Task: estimate the r²SCAN+U result for LiCo2O4 [P2/m].
Answer: root mean square displacement (RMSD) of O along the crystallographic a axis at 298 K 0.066 angstrom, rms displacement u_rms of O along [010] at T = 298 K 0.065 angstrom and square root of the c-axis mean-square displacement (MSD) of O at 298 K 0.081 angstrom

Q: What does DFT-r2SCAN give for hafnium pyrophosphate [#205]?
A: The ΔHf is -2.87 eV atom⁻¹.

Q: What does DFT-r2SCAN give for ScTe₄ [#124]?
A: The plasma energy ħω_p is 3.0 eV, the root mean square electron velocity on the Fermi surface is 0.53 ×10⁶ m/s, the logarithmic moment ωln of the Eliashberg function is 9.7 meV, the root-mean-square phonon energy ħω_2 weighted by electron–phonon coupling is 13 meV, the λ⟨ω²⟩ is 100 meV² and the phonon energy ħω where cumulative λ(ω) reaches λ/2 is 9.9 meV.

Q: What does DFT-r2SCAN give for MgEr₂Ge₂ [#127]?
A: The plasma energy ħω_p is 2.8 eV, the root mean square electron velocity on the Fermi surface is 0.53 ×10⁶ m/s, the density of states at the Fermi level for both spins is 0.23 per eV per atom, the EPC constant λ is 0.20, the transport EPC parameter is 0.22 and the λtr-weighted median phonon energy is 16 meV.